monoclinic hafnium dioxide, Ti on the Hf site adjacent to the O vacancy, charge +1, spin 1/2, on the O site with 3 Hf at a mean 2.08 Å, about C1 symmetry, nucleus: O with 1 Ti at 1.96 Å and 2 Hf at 2.09 to 2.15 Å, 1.96 Å from the atom with the most spin
functional: hybrid DFT (HSE06)
¹⁷O A_iso: 5.01 MHz
¹⁷O dipolar hyperfine coupling T (A∥ = a_iso + 2T): -1.79 MHz
eQV_zz/h at the ¹⁷O nucleus: -1.30 MHz
quadrupolar asymmetry parameter η_Q: 0.86
atomic spin population (Voronoi partitioning): 0.000 electrons
s-orbital spin population in the atom's PAW sphere: -0.001 electrons

MgO (magnesium monoxide) in Fm-3m, C on the O site, charge +3, spin 1/2, about Cs symmetry, nucleus: O with 6 Mg at 1.90 to 2.20 Å, 3.09 Å from the atom with the most spin, mean of 2 alike
functional: r2SCAN on HSE06 geometries
remark: this charge is never the stable one; in a test radical the isotropic part was over 25% off the all-electron value
¹⁷O A_iso: -2.78 MHz
¹⁷O dipolar hyperfine coupling T (A∥ = a_iso + 2T): -1.57 MHz

B4 zinc monoxide, Sn on the Zn site adjacent to the Zn vacancy, charge +1, spin 1/2, about C1 symmetry, nucleus: O with 3 Zn at 2.00 to 2.01 Å, with the most spin
functional: DD-PBE0 on HSE06 geometries
¹⁷O A_iso: -52.1 MHz
¹⁷O dipolar hyperfine coupling T (A∥ = a_iso + 2T): -125 MHz
eQV_zz/h at the ¹⁷O nucleus: -13.0 MHz
atomic spin population (Voronoi partitioning): 0.849 electrons

monoclinic gallia, Ga vacancy, charge -2, spin 1/2, on the Ga site with 4 O at a mean 1.84 Å, about Cs symmetry, nucleus: O with 2 Ga at 1.98 Å, with the most spin
functional: DD-PBE0 on HSE06 geometries
remark: the state is in doubt
¹⁷O A_iso: -47.7 MHz
¹⁷O dipolar hyperfine coupling T (A∥ = a_iso + 2T): -136 MHz
eQV_zz/h at the ¹⁷O nucleus: -14.8 MHz
atomic spin population (Voronoi partitioning): 0.937 electrons

InGaZnO4 (indium gallium zinc oxide) in P2/m, Zn on the Ga site adjacent to Zn on the Ga site, Ga and Zn ordered in rows, charge -1, spin 1/2, about Cs symmetry, nucleus: O with 1 Ga at 1.88 Å and 2 Zn at 1.94 to 1.97 Å, 2.81 Å from the atom with the most spin, mean of 2 alike
functional: DD-PBE0 on HSE06 geometries
¹⁷O A_iso: -5.03 MHz
¹⁷O dipolar hyperfine coupling T (A∥ = a_iso + 2T): -6.36 MHz
eQV_zz/h at the ¹⁷O nucleus: 3.93 MHz
atomic spin population (Voronoi partitioning): 0.034 electrons

α-aluminium oxide, Sb on the Al site, charge -3, spin 1/2, about C1 symmetry, nucleus: O with 3 Al at 1.80 to 1.86 Å and 1 Sb at 2.12 Å, 2.12 Å from the atom with the most spin
functional: r2SCAN on HSE06 geometries
remark: this charge is never the stable one; in a test radical the isotropic part was over 25% off the all-electron value
¹⁷O A_iso: -69.0 MHz
¹⁷O dipolar hyperfine coupling T (A∥ = a_iso + 2T): -11.2 MHz

alpha-quartz SiO2 in P3221, interstitial O next to interstitial O, charge -1, spin 1/2, about C1 symmetry, nucleus: O with 2 Si at 1.60 to 1.61 Å, 2.63 Å from the atom with the most spin
functional: r2SCAN on HSE06 geometries
remark: in a test radical the isotropic part was over 25% off the all-electron value
¹⁷O A_iso: -5.64 MHz
¹⁷O dipolar hyperfine coupling T (A∥ = a_iso + 2T): -1.62 MHz

HfZrO4 in Pc, vacancy of O, polar orthorhombic phase, Hf and Zr in alternate (001) planes, charge -1, spin 1/2, on the O site with 2 Hf and 2 Zr at a mean 2.19 Å, about C1 symmetry, nucleus: O with 2 Hf at 2.11 to 2.23 Å and 2 Zr at 2.15 to 2.25 Å, 2.15 Å from the atom with the most spin
functional: DD-PBE0 on HSE06 geometries
¹⁷O A_iso: -3.67 MHz
¹⁷O dipolar hyperfine coupling T (A∥ = a_iso + 2T): -2.32 MHz
eQV_zz/h at the ¹⁷O nucleus: -1.45 MHz
atomic spin population (Voronoi partitioning): 0.034 electrons